DFT results

Within BEEF-vdW, on RPBE's structures, the (001) surface of Sr2InAl3 [Cm] is found to have a N adsorption energy (BEEF-vdW) of -1.24 eV.
Within BEEF-vdW, on RPBE's structures, the (001) facet of intermetallic VMo [#65] (slab: large) is found to have a N adsorption energy (BEEF-vdW) of -2.30 eV, an O adsorption energy (BEEF-vdW) of -2.78 eV and an E_ads(N) − E_ads(O) (BEEF-vdW) of 0.48 eV.
Within BEEF-vdW, on RPBE's structures, the (211) facet of zirconium nickel arsenide ZrNi4As2 [#136] is found to have a N adsorption energy (BEEF-vdW) of -0.27 eV.
The (001) facet of NaZr4Te2Se6 [#12] (slab: large) was studied in BEEF-vdW, on RPBE's structures (remark: relaxed again to a volume 9% larger than its try's), where its N adsorption energy (BEEF-vdW) equals 0.03 eV.